Calculated properties

Task: estimate the r2SCAN result for Pt2PdSrO6 in Cmmm, No. 65.
Answer: root-mean-square displacement of Sr along one axis at 298 K 0.080 Å, root-mean-square displacement of Pd along one axis at 298 K 0.060 Å, root-mean-square displacement of Pt along one axis at 298 K 0.052 Å and root-mean-square displacement of O along one axis at 298 K 0.071 Å